DFT results

With AM05, we obtain for the (100) ordered Sn$_{0.25}$Si$_{0.25}$Ge$_{0.5}$ surface in C2/m (20.5 Å film, hydrogen-capped) an E$_{vac}$ − E$_{CBM}$ of 4.2 eV.

With DFT-PBEsol, we obtain for the (010) ordered Mg$_{0.5}$Zn$_{0.5}$O surface in Pmc2$_{1}$ (11.2 Å film) an E$_{vac}$ − E$_{CBM}$ of 3.5 eV.

With DFT-PBEsol, we obtain for the (100) ordered Mg$_{0.6}$Zn$_{0.4}$O surface in C2/m (17.3 Å film) an E$_{vac}$ − E$_{CBM}$ of 3.9 eV.

Experimentally, SiO2 (phase not stated) has an electron affinity of 0.9 eV. Calculations on the (0001) surface of alpha-quartz SiO2 in P3121 (9.2 Å film) with DFT-PBE yield an E$_{vac}$ − E$_{CBM}$ of 4.7 eV.

Measurements on ZnSe (F-43m) find an electron affinity of 4.1 eV. Calculations on the (11-20) wurtzite zinc selenide surface in P6$_{3}$mc (7.9 Å film) with HSE06@PBE yield an E$_{vac}$ − E$_{CBM}$ of 3.3 eV.

With HSE06@PBE, we obtain for a nanosheet of rhombohedral tungsten disulfide (3 layers) (remark: doubtful) an E$_{vac}$ − E$_{CBM}$ of 3.6 eV.

With DFT-PBE, we obtain for the (110) ordered Sn$_{0.5}$Ge$_{0.5}$ surface in F-43m (6.6 Å film, hydrogen-capped) an E$_{vac}$ − E$_{CBM}$ of 3.8 eV.

With DFT-HSE06, we obtain for a nanosheet of BiSbS$_{2}$I$_{2}$ in Pmn2$_{1}$ (1 layer) an E$_{vac}$ − E$_{CBM}$ of 3.8 eV.

Calculations on the (110) chalcopyrite lithium indium telluride surface in I-42d (4.6 Å film) with DFT-PBE yield an E$_{vac}$ − E$_{CBM}$ of 3.9 eV.

Measurements on PbSe (Fm-3m) find an electron affinity of 4.2 eV. Calculations on the (001) rock-salt lead selenide surface in Fm-3m (9.3 Å film) with DFT-r2SCAN yield an E$_{vac}$ − E$_{CBM}$ of 3.6 eV.

Calculations on the (100) lithium metagermanate surface in Cmc2$_{1}$ (9.7 Å film) with DFT-r2SCAN yield an E$_{vac}$ − E$_{CBM}$ of 1.9 eV.

With r²SCAN+rVV10, we obtain for a sheet of Sb2S3 in Pnma (3 layers) an E$_{vac}$ − E$_{CBM}$ of 4.2 eV.